First-principles data

a Si dangling bond (backed by two Si and one O) with added O near the interface of HfO2/SiO2 on Si(001) (0.5 Å inside the Si from interface 4, where its bottom (001) surface meets SiO2) was studied in HSE (remark: one site in one model; one charge is only metastable; a lower structure may be missing; the passivant also bonds to other atoms; includes a wider rearrangement of the stack; this method missed its lab check), where its defect level (0/-1) above EV of silicon equals -0.29 eV.

Within r²SCAN, Ca on Ga's site next to Si on Ga's site in β-Ga2O3 [C2/m] (charge 0, at a 6-fold site of Ga and a 4-fold site of Ga, C1 symmetry, atom: the defect's Si, with 4 O as neighbours) is found to have a largest wavenumber from the one-atom partial Hessian (rest of the lattice frozen) of 693 cm-1, an Einstein wavenumber along the intermediate principal axis (all other atoms fixed) of 642 cm-1 and a lowest principal Einstein frequency of the atom with the rest of the lattice held fixed of 593 cm-1.

Sulfur replacing oxygen (SO) in baddeleyite (ZrO2) (charge -1, spin 1/2, on the O site with 3 Zr at a mean 2.09 Å, about C1 symmetry, nucleus: Zr with 7 O at 2.03 to 2.32 Å, 4.0 Å from the atom with the most spin) was studied in r2SCAN on HSE06 geometries (remark: hardly checked against measurements for such a metal; much of the isotropic part may be the PAW potential's error; the isotropic part is numerically unsure by about 3 MHz; the orbital term is left out, and may be large; the isotropic part lacks core polarization; in a test radical the isotropic part was over 25% off the all-electron value), where its ⁹¹Zr Fermi contact term A_iso equals 3.76 MHz.

An interstitial gold atom (Au_i) in 2H-MoSe2 was studied in r2SCAN+rVV10 with HSE06 band edges (remark: a lower state may be missing), where its E_ZPL (hole capture, initial charge 0) equals 1.05 eV, its reorganisation energy λ for hole capture by a centre of charge 0 equals 0.22 eV and its photoluminescence linewidth at room temperature for recombination of a valence-band hole with the defect in charge state 0 equals 0.25 eV.